trigonal Cs2SF6 [No. 164]
functional: r2SCAN
electron effective mass: 1.60 m0